Q: What does r²SCAN ΔSCF on r²SCAN+rVV10 geometries give for an N atom (in a molecule with no bond to the surface; bonded to H, C and N; donating an H bond to O) of intact adsorbed 1,2,4-triazole on amorphous SiO2 with a surface OH density of 4.1 nm⁻² (coverage 0.69 × 10¹⁴ cm⁻²) (remark: its lab check passed, but had no case like this; one small patch, and a learned potential made the glass; the surface is metastable, as it has a lower form)?
A: The nitrogen 1s ionisation energy referred to the adsorbate-free surface's vacuum level after calibration against a single measured line is 407.38 eV.

Task: estimate the HSE06 ΔSCF on r²SCAN+rVV10 geometries result for a surface N atom (bonded to 2 Si, and to Hf of the adsorbate; accepting an H bond from N; 1.5 Å below the adsorbate-free surface's top heavy atom) beside reacted HfBr4 (split into Br3Hf (on N) and Br (on Si)) on amorphous Si3N4 with 4.3 NH2 and 4.3 NH per nm² (coverage 0.86 per nm²) (remark: its lab check passed, but had no case like this; one small patch, and a learned potential made the glass; the surface is metastable, as it has a lower form; other products may be lower).
Answer: nitrogen 1s ionisation energy referred to the adsorbate-free surface's vacuum level after calibration against a single measured line 400.92 eV and ΔBE(N 1s) vs. the substrate peak -0.15 eV